Compound & Space group & System & Theory & Remark & Result \\
\hline
LaWN3 & Pna21 & gap: G0W0, wavelength: 589, thickness: 500 & r²SCAN with independent particles and G0W0's gap, where absorption reaches 1 per μm & 0.33 eV above the gap & photon energy at which the absorption coefficient reaches 1 μm⁻¹ 1.73 eV \\
SnMoSiO7 & P1, No. 1 & - & r²SCANh & - & mean atomic volume 12.4 A^3/atom \\